DFT results

Na2AuBi3ZrS8 [C2/m] was studied in DFT (r2SCAN), where its electron effective mass m* equals 0.25 m_0.
Within PBEsol+D3(BJ), C14H14Cl2ZnN2O [P-1] (on the lattice of C14H14Cl2HgN2O) (remark: doubtful) is found to have an electron effective mass m* of 6.85 m_0.
Within hybrid DFT (HSE06), chalcopyrite CuAlTe$_{2}$ is found to have an electron effective mass m* of 0.14 m_0.
Within r2SCAN+D4, Mg$_{2}$HgZn$_{2}$S$_{5}$ [I$\bar{4}$m2, tetragonal] is found to have an electron effective mass m* of 0.24 m_0.